Computed values

compound & symmetry & case & functional & remark & surface energy σ [J/m2] \\
\hline
Ag3SF2 & Immm & (010) surface, 9.8 Å film & optB88-vdW & doubtful: it includes the strain energy of another functional's geometry & 0.49 \\
zirconium lead oxide ZrPbO4 & I41/a, #88 & (110) facet, 5.5 Å thick film & WC & doubtful: it includes the strain energy of another functional's geometry & 1.37 \\
ordered In0.5Al0.5As0.5Sb0.5 & Pmmn, #59 & (100) facet, 7.5 Å thick film & hybrid DFT (HSE06) & doubtful: it includes the strain energy of another functional's geometry & 0.33 \\
intermetallic Ti6MoCo5 & Immm, #71 & (001) facet, 18.8 Å thick film & EAM (force field) & - & 1.63 \\
intermetallic Mg2Y2Cu & Ibam, #72 & (100) facet, 9.5 Å thick film & PET-OMat-S (machine-learned potential) & - & 0.99 \\
Ca5Au4In & P4/mmm & (101) surface, 10.5 Å film & DFT (LDA) & doubtful: it includes the strain energy of another functional's geometry & 1.09 \\
intermetallic LaZn4 & Cmcm, #63 & (100) facet, 9.4 Å thick film & hybrid DFT (HSE06) & doubtful: it includes the strain energy of another functional's geometry & 1.05 \\
Al4 As3 Ga1 N2 & R3m, #160 & (11-20) facet, 7.3 Å thick film & DFT (r2SCAN) & doubtful: the cells may differ in a second way, such as a distortion that only some of them made, so their differences needn't come from the stated change & 0.12 \\
intermetallic TaSn2 & Fddd, #70 & (100) facet, 7.0 Å thick film & hybrid DFT (HSE06) & doubtful: it includes the strain energy of another functional's geometry & 1.52 \\
La2Y3 & R-3m & (11-20) surface, 5.4 Å film & DFT-PBEsol & - & 1.09 \\
vanadium molybdenum carbide V2Mo2C3 & C2/m, #12 & (001) facet, 15.2 Å thick film & mBEEF & doubtful: it includes the strain energy of another functional's geometry & 2.25 \\
intermetallic Zr4WZn3 & P4/mmm, #123 & (110) facet, 7.1 Å thick film & DFT-PBEsol & - & 1.94 \\
CdVO3 & Pnma & (100) surface, 21.4 Å film & BEEF-vdW & doubtful: it includes the strain energy of another functional's geometry & 0.69 \\
C40 TiSi2 & - & (0001) facet, 4.4 Å thick film & PET-OMAD-S (machine-learned potential) & - & 1.91 \\
strontium platinum silicide SrPt2Si & P6222, #180 & (11-20) facet, 10.3 Å thick film & r2SCAN+SOC & doubtful: it includes the strain energy of another functional's geometry & 1.40 \\
lanthanum palladium manganese germanide LaPdMnGe2 & I-4m2, #119 & (100) facet, 4.2 Å thick film & DFT-PBEsol & - & 1.46 \\
Fe4CoPt3 & I4/mmm & (100) surface, 9.4 Å film & PET-OMat-S (machine-learned potential) & - & 2.21 \\
potassium zinc phosphide KZnP & P-6m2, #187 & (11-20) facet, 12.1 Å thick film & hybrid DFT (HSE06) & - & 0.53 \\
tungsten molybdenum germanide WMo2Ge6 & Fmmm, #69 & (001) facet, 14.0 Å thick film & DFT-PBEsol & - & 1.94 \\
intermetallic Y5ScAl4 & P4/mmm, #123 & (110) facet, 10.1 Å thick film & hybrid DFT (HSE06) & doubtful: it includes the strain energy of another functional's geometry & 1.15 \\
B1 Ga1 P2 & P3m1, #156 & (11-20) facet, 5.2 Å thick film & PET-OMat-S+D3(BJ) (machine-learned potential) & - & 0.91 \\
ordered Hg0.75Zn0.25Te & I-42m, #121 & (100) facet, 12.8 Å thick film & SevenNet-0 (machine-learned potential) & - & 0.24 \\
Br1 F2 K3 & Immm, #71 & (100) facet, 8.5 Å thick film & SevenNet-0 (machine-learned potential) & - & 0.26 \\
intermetallic VMo & Pm-3m, #221 & (110) facet, 12.9 Å thick film & vdW-DF3-opt2 & - & 3.01 \\
ordered Hf0.5Zr1.5Au & P4mm, #99 & (110) facet, 6.9 Å thick film & DFT (LDA) & doubtful: it includes the strain energy of another functional's geometry & 2.16 \\
Cu2SiSe4 & I-42m & (101) surface, 18.9 Å film & vdW-DF3-opt1 & doubtful: it includes the strain energy of another functional's geometry & 0.44 \\
CrIr2Zn & P4/mmm & (110) surface, 9.6 Å film & PET-OMat-S (machine-learned potential) & - & 2.40 \\
Mg4Sn3 & Immm & (100) surface, 4.9 Å film & DFT (r2SCAN) & - & 0.63 \\
yttrium palladium arsenide Y2PdAs2 & P63mc, #186 & (10-10) facet, 7.4 Å thick film & PET-OMat-S (machine-learned potential) & - & 1.34 \\
intermetallic IrCu3 & P4/nmm, #129 & (100) facet, 8.0 Å thick film & PET-OMat-S (machine-learned potential) & - & 1.93 \\
Hf3Ir2CuAl3 & P-62m & (10-10) surface, 6.2 Å film & DFT-PBEsol & - & 2.38 \\
InAl8 & I4/mmm & (001) surface, 8.0 Å film & DFT-PBEsol & - & 0.96 \\